First-principles data

compound & symmetry & functional & number of electrons in occupied 5p states per Ba atom & barium 5p band centre (filled states only, Fermi level at zero) [eV] & number of electrons in occupied 5d states per Au atom & gold 5d band centre (filled states only, Fermi level at zero) [eV] \\
\hline
Au1 Ba1 Mg2 & Cmcm, orthorhombic & DFT-r2SCAN & 6.0 & -14.12 & 9.8 & -4.95 \\